First-principles data

| compound | symmetry | case | measured | functional | remark | result |
|---|---|---|---|---|---|---|
| Nb12Al13Co | P1 | middle pair | - | HSE06 | - | DOS near E_F (about ±0.4 eV) 0.410 states/eV per atom |
| Nb2IrAl3 | P63/mmc | - | - | r2SCAN | - | volume per atom 15 Å^3/atom |
| Mg3Se2Te | Cm | - | - | r2SCAN | - | Voigt–Reuss–Hill shear modulus 16.37 GPa; E_Hill 43.80 GPa; Poisson's ratio (Voigt–Reuss–Hill average) 0.338; longitudinal wave velocity of the polycrystalline aggregate 4.389 km/s; polycrystalline transverse sound velocity 2.170 km/s; θ_D from the mean sound velocity 237.3 K |
| K2Na2PbO4 | C2/m | - | - | vdW-DF-cx | - | electron band mass 0.34 m_0 |
| AlCu3Ti2 | Cmmm | (100) face, 6.2 Å thin film | - | PBEsol | - | net magnetic moment μ 0.3 μB/atom |
| Hf4GePN2 | P-6m2 | neutral O interstitial defect, 32-atom cell, μ_i = μ_i(pure element) | - | r2SCAN | doubtful | E_f -2.2 eV |
| CuCo3Nb2 | Ama2 | (110) face, 8.5 Å thin film | - | HSE06 | - | work function φ 3.9 eV |
| SrO3 | Aea2 | - | - | r²SCAN+SOC | - | volume per atom 14 Å^3/atom |
| orthorhombic GeS | Pnma | Si substituting for S, 6.25% Si | - | HISS | - | computed energy gap between occupied and unoccupied states 0.744 eV |
| Ga2ZnTi5 | I4/mmm | (100) face, 7.9 Å thin film | - | HISS | doubtful: it includes the strain energy of another functional's geometry | γ_surf 1.9 J m⁻² |
| CaSrSe2S2 | Pnc2 | - | - | vdW-DF-cx | - | volume per atom 24 Å^3/atom |
| Zn4CdMgP4 | C2/m | - | - | SOGGA | - | formation energy per atom -0.2 eV atom⁻¹ |
| Hf6HgBiPb | P-6 | - | - | r²SCAN+rVV10 | - | DOS near E_F (about ±0.4 eV) 0.561 states/eV per atom |
| Sr3Sc4O9 | R3 | Cd substituting for Sc (site 2 of 4), 1 in 8 | - | PBEsol | - | M_tot per cell 1 μ_B; largest on-site spin moment 0.165 μ_B |
| Pt | Fm-3m | (311) surface, 9.5 Å film | Pt (Fm-3m): work function = 5.7 eV | HSE06 | - | work function φ 5.6 eV |
| Y4AgZn | P4/mmm | (110) surface, 10.0 Å film | - | HSE06 | - | work function φ 3.0 eV |
| wurtzite AlP | - | - | AlP (F-43m): formation enthalpy = -166.5 kJ/mol (single crystal, 298 K) | revTPSS | doubtful: it includes the strain energy of another functional's geometry | formation energy per atom -0.6 eV atom⁻¹ |
| MoN | P3m1 | H substitutional on N, 1 out of 18 | - | r²SCAN+SOC | - | DOS near E_F (about ±0.4 eV) 0.484 states/eV per atom |
| Mo8W3Ta | Immm | (001) face, 14.2 Å thin film | - | PBEsol | - | work function φ 4.0 eV |
| BeGeSb2 | I-42d | - | - | PET-OMat-S (machine-learned potential) | - | formation energy per atom 0.0 eV atom⁻¹ |
| Al4Ag2La3 | - | thin (001)-oriented layer, thickness ≈ 8 Å, indices referred to the ordered cell, Mg substituted for the outermost Al | - | PBEsol | - | DOS near E_F (about ±0.2 eV) 1.012 states/eV per atom |
| Nb6WMo5 | Immm | (001) surface, 13.6 Å film | - | BEEF-vdW | doubtful: it includes the strain energy of another functional's geometry | γ_surf 2.7 J m⁻² |
| FePtMn2Ni4 | Amm2 | - | - | MVS | - | computed energy band gap 0.0 eV |
| In4Bi3SbO8 | R-3m | - | - | PBEsol | doubtful | DOS near E_F (about ±0.4 eV) 0.190 states/eV per atom |